With PBEsol+D3, we obtain for rock salt CaS (under uniaxial strain of +2% in the [001] direction) (remark: doubtful) an electron band mass of 0.38 m0.

With DFT-PBE, we obtain for fluorite-type BaF2 (under 5 GPa) an electron band mass of 0.48 m0.

With DFT-PBE, we obtain for zinc blende ZnSe (F-43m, #216) (+0.75% (001) biaxial strain) an electron band mass of 0.10 m0. In the lab, unstrained ZnSe (F-43m) shows an electron mass of 0.134 m_e.

Calculations on zinc blende BeSe with DFT-PBE yield an electron band mass of 0.35 m0.

With optB88-vdW, we obtain for Ruddlesden-Popper SnBa2O4 (I4/mmm, #139) (under uniaxial strain of +1.6% in the [001] direction) an electron band mass of 0.36 m0.

Calculations on 2H-SnS2 (+1% (0001) biaxial strain) with PBE+D3 yield an electron band mass of 0.39 m0.

Calculations on wurtzite AlN (P63mc) (+2% biaxial strain in the (0001) plane, other dimensions held) with WC yield an electron band mass of 0.28 m0.

Calculations on YTlS2 (R-3m, #166) with DFT-PBE (remark: doubtful) yield an electron band mass of 0.99 m0.